Simulation summary

r2SCAN on HSE06 geometries gives Zr on Mg's site in MgO (space group Fm-3m) (charge +1, spin 1/2, about D4h symmetry) a total net spin on magnesium atoms of 0.05 electrons, a total net spin on oxygen atoms of 0.27 electrons and a total net spin on zirconium atoms of 0.68 electrons.